First-principles data

[r2SCAN+rVV10] BaBi2OF10 (space group P-1): heat of formation = -2.4 eV per atom